r2SCAN gives the (010) facet of TiV2WN2 in Imm2 (4.2 Å thick layer) an avg. NN distance rNN of 1.986 angstrom, a height difference between the highest and lowest nuclei in the film of 2.747 angstrom and a shortest interatomic distance of 1.951 angstrom.
r2SCAN predicts that the (110) facet of Sc4TiSb5 in I4/mmm (11.5 Å thick layer) has an avg. NN distance rNN of 2.843 angstrom, a height difference between the highest and lowest nuclei in the film of 9.138 angstrom and a shortest interatomic distance of 2.659 angstrom.
PBEsol gives the (10-10) facet of Mo2CrRuN4 in P-3m1 (9.7 Å thick layer) (remark: doubtful) an avg. NN distance rNN of 2.028 angstrom, a height difference between the highest and lowest nuclei in the film of 8.393 angstrom and a shortest interatomic distance of 1.930 angstrom.
HSE06 gives the (010) facet of ScSeS in P-1 (9.6 Å thick layer) an avg. NN distance rNN of 2.455 angstrom, a height difference between the highest and lowest nuclei in the film of 7.524 angstrom and a shortest interatomic distance of 2.377 angstrom.